The neutral Va_{Sn} defect (6-fold site) in Hf3Sn3N8 [R-3m] (28 atoms per supercell, pure elements as reference) was studied in DFT (PBE) (remark: doubtful: it includes the strain energy of another functional's geometry), where its E_f equals 5.93 eV.
Within DFT (PBEsol), a two-dimensional (2D) nanosheet of W2Mo2SeS3Te4 (remark: doubtful: it includes the strain energy of another functional's geometry) is found to have an enthalpy of formation of -0.47 eV atom⁻¹.
Within r²SCANh, a two-dimensional (2D) nanosheet of InCr3O4Cl4 [Pmm2] (2-layer slab) is found to have a calculated band-gap energy of 2.57 eV.
InGaAlAs3 [Cm] was studied in DFT (PBE), where its cell volume per atom equals 25.5 Å³/atom.
Within MACE-MPA-0+D3(BJ) (machine-learned potential), CaAlGa3O7 [P1] is found to have an enthalpy of formation of -2.54 eV atom⁻¹.
The (10-10) surface of PtZnSn2 [P-3m1] (3.8 Å film) was studied in PET-OMAD-S (machine-learned potential), where its surface formation energy equals 0.77 J m⁻².
Within DFT (PBEsol), B substituting for N (next to 2 Hf and 4 Zr) in Hf3ZrN4 [P4/mmm] (1 in 16) is found to have an average DOS within approximately ±0.4 eV of the Fermi level of 0.285 states/eV per atom.
Within DFT (PBEsol), the neutral Va_{S} defect (site 3 of 3) in ordered ZnS0.6Se0.4 [Cm] (30 atoms per supercell, pure elements as reference) is found to have an E_f of 3.76 eV.
Within PET-MAD-S 1.6 (machine-learned potential), a Hf6Al2CN(110) slab [C2/m] (t_film = 9.5 Å) is found to have a surface formation energy of 2.33 J m⁻².
Within DFT (PBE), WSiC2 [R3m] is found to have a compression modulus of 221 GPa.
Within DFT (PBE), the Bi_{Pb} defect (site 3 of 3) in Pb3ZrTi2O9 [P4mm] (1/6 substitution) is found to have a substitution energy of 1.39 eV.
The Fe_{Mo} defect in 2H-MoTe2 [P63/mmc] (1/8 substitution) was studied in rVV10, where its total magnetization of the cell equals 2 μ_B and its maximum local spin moment equals 2.133 μ_B.